Simulation summary

the intermetallic AgSn (100) surface in I4/m, tetragonal (thickness t = 10.6 Å) was studied in GAM, where its work function φ equals 4.03 eV.
Within HSEsol, the (110) surface of CaLa5 in P4/mmm (10.3 Å film) is found to have a work function φ of 2.78 eV.
A (10-10) slab of platinum arsenide (PtAs) in P6<sub>3</sub>/mmc, hexagonal (thickness t = 6.7 Å) was studied in DFT-PBEsol, where its work function φ equals 4.93 eV.
A (110) slab of yttrium aluminum silicide (YAlSi) in I4<sub>1</sub>md, tetragonal (thickness t = 5.7 Å) was studied in DFT (LDA), where its work function φ equals 4.08 eV.
Within HSEsol, a film, in (110) orientation, of intermetallic BaCa<sub>2</sub>Mg (thickness: approx. 12 Å, indexing: ordered cell, substitution: Li for outermost Ca) is found to have a work function φ of 2.64 eV.
Within DFT-r2SCAN, a V<sub>Cl</sub>[0] center in a sheet of cobalt aluminum chloride (CoAlCl<sub>6</sub>) (supercell of 32 atoms) (remark: doubtful: the run may have ended in a false, metastable or unconverged electronic or spin state) is found to have a work function φ of 7.05 eV.
The (100) surface of CrPd2Au6 in C2/m (11.5 Å film) was studied in DFT-PBEsol (remark: not the ground state), where its work function φ equals 4.95 eV.
Within DFT-HSE06, the (100) surface of PdIn in C2/m (17.7 Å film) is found to have a work function φ of 4.15 eV.
Within rSCAN, the orthorhombic FeS<sub>2</sub> (100) surface (thickness t = 6.6 Å) (remark: doubtful) is found to have a work function φ of 4.89 eV.
Within DFT-PBEsol, the intermetallic HfZrAg<sub>2</sub> (110) surface in P4mm, tetragonal (thickness t = 9.7 Å) is found to have a work function φ of 4.24 eV.
the intermetallic Ti<sub>2</sub>Pd<sub>2</sub>In (100) surface in P4/mbm, tetragonal (thickness t = 14.7 Å) was studied in DFT-PBEsol, where its work function φ equals 3.94 eV.
A 2D sheet of HfVSe<sub>3</sub>Te in Cm, monoclinic (layer number N = 1) was studied in r2SCAN+D3(BJ) (remark: doubtful), where its work function φ equals 5.45 eV.